First-principles data

GaSb under +2% strain; golden rule with model ε(q) on k·p from HSE with spin-orbit coupling, exact exchange interpolated by composition; log₁₀ C_hhe (direct) -27.78 cm⁶/s